Computed values

pristine Co(0001), ordered monolayer of the sulfonic acid C12H26O3S (R-SO3H → RSO3* + ½ H2, R = dodecyl), 4.76 molecules per nm², 1 per cell; r²SCAN+rVV10 on rev-vdW-DF2 geometries (remark: not checked against measurements; uncertain by about 0.2 μB); spin moment change Δms of the FM slab on coating: 0.3 μB per molecule